compound  space group  system  functional  remark  result
B33 TiNi  Cmcm  r2SCAN structure, axes a < c < b  HSE  -  product ρλ of resistivity and mean free path (constant mean free path, along a) 17.8 ×10⁻¹⁶ Ω m²; product ρλ of resistivity and mean free path (constant mean free path, along b) 30.1 ×10⁻¹⁶ Ω m²; product ρλ of resistivity and mean free path (constant mean free path, along c) 20.5 ×10⁻¹⁶ Ω m²; product ρλ of resistivity and mean free path (constant mean free path, from the conductivity's mean over directions) 21.7 ×10⁻¹⁶ Ω m²
aqueous acid attack by H3O⁺ on cluster-modeled SiO2 (Si(OSiH3)2(OH)-OSiH3) with hydrolytic Si-O bond rupture  -  3 added explicit waters, c(etchant) = 1 mol/L, along the associative path  ωB97M-V/C-PCM//B3LYP-D4  this method missed its lab check; probably too high, as the hydronium must stay beside the bond  Gibbs energy barrier at 25 °C (largest rise from the reactants or any minimum reached first) 95.2 kJ/mol; log10 of the Eyring rate per bond in s⁻¹ (25 °C, 1 mol/L of etchant) -3.9
polar orthorhombic (Pca21) ZrO2 with Sc on 12.5% of the cation sites and Ta on 12.5% of the cation sites  -  zero pressure, one Zr24Sc4Ta4O64 SQS  r2SCAN+rVV10  -  effective coordination number of O 3.3; mean bond length of O 2.126 Å
amorphous In-Ga-Zn oxide (In:Ga:Zn = 2:3:1)  -  Ga atom (bonded to 5 O; 3.39 Å from the defect) at an O vacancy holding one H (charge -1; as H on metal; the missing O was bonded to 1 In, 2 Ga and 1 Zn; nearest metals Zn at 1.5 Å, Ga at 1.8 Å, Ga at 2.1 Å, Zn at 2.6 Å and In at 3.6 Å)  LAK on r2SCAN geometries  such values missed their lab check; a learned potential made the glass; metals trap two of the electrons, and in HSE06 such forms are almost never as stable as charge +1  quadrupole coupling C_Q of ⁷¹Ga -28.8 MHz
Al(acetylacetonate)(CH3)2/Al3Sc(111) (Al/Sc-terminated)  -  acac: acetylacetonate  RPBE//rev-vdW-DF2  the same calculation in rev-vdW-DF2 missed its lab check  adsorption energy (negative if bound) 0.57 eV; formation energy (against Al(s), CH4(g), H2O(g) and H2(g)) 6.37 eV
gas-phase reaction AsH2(NHMe) → AsH3 + HN=CH2  -  -  transition-state theory on r2SCAN-D4//PBE0-D3(BJ)  not checked against measurements  log10 of the high-pressure rate constant in s⁻¹ (200 °C) -14.0; log10 of the high-pressure rate constant in s⁻¹ (300 °C) -9.3; log10 of the high-pressure rate constant in s⁻¹ (400 °C) -5.9
amorphous InGaZnO4 quenched at 3 K/ps  -  O atom (bonded to 3 In; to 3 In and 1 Ga without the defect; 2.63 Å from the defect) at an O vacancy (charge +2; the missing O was bonded to 1 In, 1 Ga and 1 Zn; nearest metals Zn at 2.2 Å, Ga at 2.5 Å, In at 2.7 Å, Ga at 3.2 Å and In at 3.4 Å)  HSE06 on r2SCAN geometries  such values missed their lab check; a learned potential made the glass  quadrupole coupling C_Q of ¹⁷O 4.44 MHz
gas-phase dissociation ZrCpF2⁺ → ZrCpF⁺ + F  -  -  ωB97M-V//ωB97X-D3(BJ)  not checked against measurements  dissociation energy at 0 K 5.93 eV
hydrogen-occupied oxygen vacancy (one H) in a-In-Ga-Zn-O, metal atomic ratio In:Ga:Zn = 4:2:3  -  -  r²SCAN  a learned potential made the glass; not checked against measurements  standard deviation over sites of the reaction energy per H of filling the vacancy from H2 gas (charge 0 when empty and +1 when filled, Fermi level at the conduction band minimum) 0.29 eV; standard deviation over sites of the reaction energy per H of filling the vacancy from H2 gas (charge +2 when empty and +1 when filled, Fermi level at the conduction band minimum) 0.31 eV
reaction AlH(CH3)2* + TaCl5* → AlH(CH3)2Cl* + TaCl4* on the Al-terminated Al3Ta(110) surface  -  -  harmonic transition-state theory on rev-vdW-DF2  this method missed its lab check on barriers  log10 of the forward rate constant in s⁻¹ (200 °C, per site at unit coverages) 7.2; log10 of the forward rate constant in s⁻¹ (300 °C, per site at unit coverages) 8.1; log10 of the forward rate constant in s⁻¹ (400 °C, per site at unit coverages) 8.7
gas-phase dissociative electron attachment e⁻ + Al(CH2SiMe3)Cl2 → AlCl2⁻ + CH2SiMe3  -  -  PBE0-D3(BJ)//ωB97X-D3(BJ)  not checked against measurements  thermochemical threshold energy at 0 K 1.32 eV
OH-terminated amorphous SiO2 (4.1 OH nm⁻²)  -  reaction O-H* + Hf(NMe2)4 → O-Hf(NMe2)3* + HNMe2 (Hf(NMe2)4 = tetrakis(dimethylamido)hafnium) at a full inhibitor layer of pivalic acid (bound by tBuCOOH + OH* → C5H9O2* + H2O; 2.8 per nm²), less one molecule per cell,, supercell area 1.45 nm², p_gas = 10 Pa  transition-state theory on optB88-vdW//r2SCAN+rVV10  not checked against measurements; from a constrained structure, not a true saddle; one patch of a glass that a learned potential made; the slab has a lower form; the true top may be higher; with estimated vibrations  Arrhenius activation energy of the reaction from the adsorbed state (250 °C) 0.43 eV; log10 of the rate constant of the reaction from the adsorbed state in s⁻¹ (250 °C) 5.8; log10 of the reverse rate constant in s⁻¹ (250 °C) -0.4; log10 of the reaction probability per collision (250 °C) -1.7